DFT results

We ran r²SCAN on Cu2MgSnS2Se2 (C2, No. 5) and found that its lowest zone-centre optic mode frequency (negative when imaginary) is 63.52 cm⁻¹. When In5NSb4 (I-4) is calculated with r²SCAN, the lowest zone-centre optic mode frequency (negative when imaginary) is 48.74 cm⁻¹. We ran PBEsol on InAl3N3As (R3m) (+1.5% biaxial strain in the (0001) plane) and found that its lowest zone-centre optic mode frequency (negative when imaginary) is 72.01 cm⁻¹. When Rb2CdF2I2 (I4/mmm, No. 139) is calculated with B3LYP+SOC (remark: doubtful: it relaxed to a cell whose proportions differ from the given one's by over 8%), the lowest zone-centre optic mode frequency (negative when imaginary) is 34.16 cm⁻¹. We ran r²SCAN on ScIn2Al (I-4m2, No. 119) and found that its lowest zone-centre optic mode frequency (negative when imaginary) is 78.61 cm⁻¹. We ran PBEsol on Li3H3P2 (Pm, No. 6) and found that its lowest zone-centre optic mode frequency (negative when imaginary) is -174.3 cm⁻¹, its mean clamped-ion dielectric constant is 4.825 and its n_avg (long-wavelength limit, mean over directions) is 2.197. We ran rVV10 on In2GaTeSe2 (P3m1, No. 156) (-1.6% axial strain in the [11-20] direction) and found that its lowest zone-centre optic mode frequency (negative when imaginary) is 13.59 cm⁻¹. We ran PBEsol on Ag2CdGeSe2S2 (P1, No. 1) and found that its lowest zone-centre optic mode frequency (negative when imaginary) is 23.11 cm⁻¹. We ran PBEsol on Sc4CN (P2/m, No. 10) and found that its lowest zone-centre optic mode frequency (negative when imaginary) is 182.2 cm⁻¹. We ran HISS on TiNbGe2As2 (P4mm, No. 99) and found that its lowest zone-centre optic mode frequency (negative when imaginary) is 110.7 cm⁻¹. We ran HSE06 on MgCd3SSe3 (R3m, No. 160) (+2% (0001) biaxial strain) and found that its lowest zone-centre optic mode frequency (negative when imaginary) is 32.21 cm⁻¹. When InGa3P2As2 (R3m, No. 160) is calculated with PBEsol, the lowest zone-centre optic mode frequency (negative when imaginary) is 40.45 cm⁻¹. When L21 Co2FeAl is calculated with HISS, the lowest zone-centre optic mode frequency (negative when imaginary) is 235.3 cm⁻¹. When LiNbO3-type ZnSnO3 (R3c) (+1.5% uniaxial strain along [1-100]) is calculated with PBEsol, the lowest zone-centre optic mode frequency (negative when imaginary) is 107.6 cm⁻¹. We ran PET-MAD-S 1.6 (machine-learned potential) on BeZn5S6 (P3m1, No. 156) and found that its lowest zone-centre optic mode frequency (negative when imaginary) is 44.75 cm⁻¹, its lattice thermal conductivity (κxx + κyy + κzz)/3 at room temperature is 19.33 W m⁻¹ K⁻¹, its κL perpendicular to c at room temperature is 21.27 W m⁻¹ K⁻¹, its lattice thermal conductivity parallel to c (300 K) is 15.45 W m⁻¹ K⁻¹ and its orientation-averaged phonon thermal conductivity at room temperature for isotopically pure material is 20.94 W m⁻¹ K⁻¹. We ran r²SCAN on ZrAuZn4 (P6/mmm) and found that its lowest zone-centre optic mode frequency (negative when imaginary) is 69.30 cm⁻¹. We ran PBEsol on HgGaSbTe (R3m, No. 160) and found that its lowest zone-centre optic mode frequency (negative when imaginary) is 26.44 cm⁻¹ and its κL perpendicular to c at room temperature is 2.812 W m⁻¹ K⁻¹. We ran PET-MAD-S 1.6 (machine-learned potential) on Ti4GaGe (P-6m2, No. 187) and found that its lowest zone-centre optic mode frequency (negative when imaginary) is 94.66 cm⁻¹. We ran PBEsol on KN3 (P4/mmm) and found that its lowest zone-centre optic mode frequency (negative when imaginary) is 86.60 cm⁻¹, its mean clamped-ion dielectric constant is 2.488, its n_avg (long-wavelength limit, mean over directions) is 1.577 and its birefringence n∥ − n⊥ relative to the optic axis is 0.423. Experiment gives KN3 (I4/mcm) an electronic permittivity of 2.3 and a size of the birefringence of 0.14 (at 589 nm, approximate value). When BaYTe2 (P4/mmm, No. 123) is calculated with PBEsol, the lowest zone-centre optic mode frequency (negative when imaginary) is 46.26 cm⁻¹. We ran PBEsol+D3 on SeOF2 (P21/m, No. 11) (at 4 GPa) and found that its lowest zone-centre optic mode frequency (negative when imaginary) is 90.37 cm⁻¹. When VW2 (I4/mmm, No. 139) (shear strain of +4.5% between the [001] and [110] directions) is calculated with r²SCAN, the lowest zone-centre optic mode frequency (negative when imaginary) is 163.0 cm⁻¹. When GaAl6P6As (R3m, No. 160) is calculated with PBEsol, the lowest zone-centre optic mode frequency (negative when imaginary) is 46.19 cm⁻¹. When Sr6Bi3IBr2 (C2/m) is calculated with HSE06, the lowest zone-centre optic mode frequency (negative when imaginary) is 22.15 cm⁻¹.